Calculated properties

1. tetragonal Y<sub>2</sub>PtTl (space group #123): r²SCAN crystallographic density D<sub>x</sub> 9.67 g/cm^3, decomposition energy ΔE<sub>d</sub> (compound minus competing phases) 10 meV/atom, cohesive energy 4.92 eV/atom, electronic density of states at the Fermi level N(E<sub>F</sub>) 0.64 per eV per atom
2. orthorhombic LuFeO<sub>3</sub>: r²SCAN+U crystallographic density D<sub>x</sub> 8.45 g/cm^3, decomposition energy ΔE<sub>d</sub> (compound minus competing phases) -11 meV/atom [lab value: density = 8.46 g/cm³ (single crystal, X-ray density, X-ray diffraction)]
3. cubic Cs<sub>2</sub>RbBiF<sub>6</sub> (space group #225): r²SCAN crystallographic density D<sub>x</sub> 4.74 g/cm^3, decomposition energy ΔE<sub>d</sub> (compound minus competing phases) 19 meV/atom, cohesive energy 3.79 eV/atom
4. tetragonal potassium ferrate(V) (space group #121): r²SCAN+rVV10 crystallographic density D<sub>x</sub> 2.70 g/cm^3, cohesive energy 3.95 eV/atom
5. orthorhombic MoPt (space group #51): r²SCAN+D4 crystallographic density D<sub>x</sub> 16.09 g/cm^3, decomposition energy ΔE<sub>d</sub> (compound minus competing phases) -60 meV/atom, electronic density of states at the Fermi level N(E<sub>F</sub>) 0.69 per eV per atom [lab value: MoPt (phase not stated): density = 15.7 g/cm³ (approximate)]
6. AlVO3 (space group C2/m): GGA-PBE crystallographic density D<sub>x</sub> 3.97 g/cm^3, decomposition energy ΔE<sub>d</sub> (compound minus competing phases) 72 meV/atom, cohesive energy 6.19 eV/atom, electronic density of states at the Fermi level N(E<sub>F</sub>) 0.45 per eV per atom
7. orthorhombic ZrRhGe (space group #62): r²SCAN crystallographic density D<sub>x</sub> 8.84 g/cm^3, decomposition energy ΔE<sub>d</sub> (compound minus competing phases) -94 meV/atom, cohesive energy 6.01 eV/atom, electronic density of states at the Fermi level N(E<sub>F</sub>) 0.62 per eV per atom
8. tetragonal TaCo<sub>2</sub>Ni<sub>7</sub> (space group #129): r²SCAN crystallographic density D<sub>x</sub> 10.53 g/cm^3, decomposition energy ΔE<sub>d</sub> (compound minus competing phases) 35 meV/atom, cohesive energy 5.11 eV/atom, electronic density of states at the Fermi level N(E<sub>F</sub>) 0.74 per eV per atom
9. tetragonal KTcO<sub>2</sub>F (space group #141): r²SCAN+rVV10 crystallographic density D<sub>x</sub> 4.30 g/cm^3, decomposition energy ΔE<sub>d</sub> (compound minus competing phases) 254 meV/atom, cohesive energy 4.80 eV/atom
10. CaAlTeI2 (space group P3m1), no spin: r²SCAN+rVV10 crystallographic density D<sub>x</sub> 4.13 g/cm^3, cohesive energy 3.53 eV/atom
11. triclinic P<sub>2</sub>O<sub>2</sub>NH<sub>7</sub> (space group #1): r²SCAN+D4 crystallographic density D<sub>x</sub> 1.51 g/cm^3, decomposition energy ΔE<sub>d</sub> (compound minus competing phases) 106 meV/atom
12. orthorhombic cobalt(II) chloride (space group #64): GGA-PBE crystallographic density D<sub>x</sub> 2.94 g/cm^3, decomposition energy ΔE<sub>d</sub> (compound minus competing phases) -21 meV/atom, cohesive energy 3.24 eV/atom [lab value: CoCl2 (CdCl2 type, R-3m): density = 3.356 g/cm³; CoCl2 (R-3m): cohesive energy = 3.47 eV per atom]